DFT results

r²SCAN predicts that Sr3AuSn3 in C2/m has a C46 of 2.0 GPa. r2SCAN+rVV10 gives Sn3Se4 in C2/m a C46 of 8.9 GPa. r2SCAN+rVV10 gives C12H16N4Na in C2/c a C44 of 6.2 GPa, a C55 of 8.2 GPa, a C66 of 7.5 GPa, a C15 of -2.7 GPa, a C25 of -6.0 GPa and a C35 of 0.0 GPa. r²SCAN gives Ba2Pd4AlSn in P-3m1 a C11 of 112 GPa, a C12 of 56.5 GPa, a C13 of 32.1 GPa, a C33 of 80.0 GPa, a C44 of 13.5 GPa and a C14 of -0.6 GPa. r²SCAN gives CeRh6Ge4 in P-6m2 a C11 of 295 GPa, a C12 of 126 GPa, a C13 of 147 GPa, a C33 of 271 GPa and a C44 of 89.9 GPa. r²SCAN predicts that Tb2Fe2Si2C in C2/m has a C46 of 5.3 GPa. r²SCAN predicts that Ca2RhPd3Sn4 in P-4m2 has a C11 of 106 GPa, a C12 of 58.8 GPa, a C13 of 85.6 GPa, a C33 of 135 GPa, a C44 of 26.7 GPa and a C66 of 18.0 GPa. r²SCAN predicts that Li2SrNb2O7 in I4/mmm has a C11 of 327 GPa, a C12 of 112 GPa, a C13 of 68.1 GPa, a C33 of 96.7 GPa, a C44 of 73.5 GPa and a C66 of 87.5 GPa. r²SCAN gives Ca4MgAl3 in Pbcm a C44 of 26.8 GPa, a C55 of 20.9 GPa and a C66 of 36.2 GPa. r²SCAN gives Sr6V9O2S22 in P-1 a C44 of 15.1 GPa, a C55 of 34.5 GPa, a C66 of 10.7 GPa, a C14 of 0.2 GPa, a C15 of 0.7 GPa and a C16 of -1.2 GPa. r2SCAN+rVV10 predicts that ZrV2Te6 in C2/m has a C11 of 43.0 GPa, a C12 of 22.1 GPa, a C13 of 18.5 GPa, a C22 of 70.5 GPa, a C23 of 16.1 GPa and a C33 of 63.5 GPa. r2SCAN+rVV10 predicts that Sr3Zn2Sb4 in C2/m has a C11 of 72.5 GPa, a C12 of 24.1 GPa, a C13 of 19.7 GPa, a C22 of 75.6 GPa, a C23 of 37.9 GPa and a C33 of 70.3 GPa. r²SCAN predicts that Rh2TaIn in P4/mmm has a C11 of 282 GPa, a C12 of 152 GPa, a C13 of 150 GPa, a C33 of 295 GPa, a C44 of 98.7 GPa and a C66 of 61.2 GPa. r²SCAN predicts that Mg2Rh3Zn in Cmmm has a C44 of 90.9 GPa, a C55 of 87.7 GPa and a C66 of 52.3 GPa. r²SCAN gives Ba2Zn3In2 in C2/m a C46 of 2.7 GPa. r²SCAN gives CaFe2Ge2 in C2/m a C46 of 4.4 GPa. r2SCAN+rVV10 predicts that C26H22N4O2 in P-1 has a C11 of 31.1 GPa, a C12 of 14.6 GPa, a C13 of 11.6 GPa, a C22 of 14.0 GPa, a C23 of 8.5 GPa and a C33 of 24.2 GPa. r²SCAN predicts that MnFeSn4 in I422 has a C11 of 147 GPa, a C12 of 19.3 GPa, a C13 of 32.7 GPa, a C33 of 146 GPa, a C44 of 40.8 GPa and a C66 of 60.2 GPa. r2SCAN+rVV10 predicts that Ag2InAsSe4 in P1 has a C44 of 22.3 GPa, a C55 of 19.4 GPa, a C66 of 15.2 GPa, a C14 of 2.1 GPa, a C15 of -1.9 GPa and a C16 of 3.2 GPa. r²SCAN gives HfTaNiSi2 in C2/m a C44 of 137 GPa, a C55 of 112 GPa, a C66 of 118 GPa, a C15 of 9.9 GPa, a C25 of 3.0 GPa and a C35 of 4.2 GPa. r2SCAN+U gives Bi2MnIrO8 in Cmmm a C44 of 37.4 GPa, a C55 of 101 GPa and a C66 of 26.5 GPa. r2SCAN+U gives MgNiSiO4 olivine a C44 of 90.0 GPa, a C55 of 82.0 GPa and a C66 of 76.2 GPa. r2SCAN+rVV10 predicts that Pb2HgO2Cl2 in C2/m has a C11 of 77.6 GPa, a C12 of 37.9 GPa, a C13 of 21.4 GPa, a C22 of 68.9 GPa, a C23 of 31.6 GPa and a C33 of 52.4 GPa. r²SCAN gives Sc3HfP4 in Cmmm a C11 of 214 GPa, a C12 of 40.6 GPa, a C13 of 86.1 GPa, a C22 of 264 GPa, a C23 of 39.9 GPa and a C33 of 216 GPa. r2SCAN+rVV10 gives C12H11IO4 in P-1 a C44 of 9.7 GPa, a C55 of 2.2 GPa, a C66 of 3.7 GPa, a C14 of -0.6 GPa, a C15 of 0.9 GPa and a C16 of 2.2 GPa. r²SCAN gives MnCr2Se3S in Cm a C11 of 106 GPa, a C12 of 44.3 GPa, a C13 of 32.8 GPa, a C22 of 138 GPa, a C23 of 35.0 GPa and a C33 of 119 GPa. r²SCAN predicts that FeCoRhIr in Pmmm has a C44 of 139 GPa, a C55 of 161 GPa and a C66 of 165 GPa. r²SCAN gives CaRu2SiAs in I4mm a C11 of 242 GPa, a C12 of 95.9 GPa, a C13 of 72.1 GPa, a C33 of 151 GPa, a C44 of 61.9 GPa and a C66 of 112 GPa. r²SCAN gives TiMn2P12 in C2/c a C46 of 13.6 GPa. r2SCAN+rVV10 predicts that Ba2NiIrSi2 in P-4m2 has a C11 of 89.3 GPa, a C12 of 9.3 GPa, a C13 of 15.5 GPa, a C33 of 38.0 GPa, a C44 of 6.4 GPa and a C66 of 40.7 GPa. r²SCAN predicts that Zr4C2O in C2/m has a C46 of -24.9 GPa. r2SCAN+U gives corkite (PbFe3(PO4)(SO4)(OH)6) a C11 of 150 GPa, a C12 of 43.2 GPa, a C13 of 41.6 GPa, a C33 of 109 GPa, a C44 of 44.4 GPa and a C14 of -1.4 GPa.